With HSE06 hybrid DFT, we obtain for rhombohedral CsI6In2La (R3, rhombohedral) (-0.8% (0001) biaxial strain) a computed smallest direct gap of 3.017 eV.

Calculations on orthorhombic Cu3Ru (Pmmm, orthorhombic) (fixed RuIr3 cell) with TM (remark: doubtful: the cell isn't fully relaxed) yield a density of states within about 0.2 eV of the Fermi level of 0.965 states/eV per atom and a mean Fermi velocity of 3.047 10⁵ m/s.

With DFT-LDA, we obtain for MgZn2Se3 (P3m1) a mean electron effective mass of 0.11 m_e.

Calculations on tetragonal CdMg2PtSr (I4mm, tetragonal) with OFR2 yield a density of states within about 0.2 eV of the Fermi level of 0.492 states/eV per atom.